First-principles data

rev-vdW-DF2 predicts that the reaction Zr(MeCp)2(CH3)* → Zr(MeCp)2* + CH3* on Al-terminated D023-ZrAl3(110) has a zirconium-carbon distance in the activated complex (bond being broken) of 3.08 Å, an imaginary frequency of the transition state (magnitude, rigid slab) of 36 cm-1, a net Bader charge of the adsorbate at the transition state of -0.25 e and a ZPVE correction to the forward barrier height of -0.03 eV.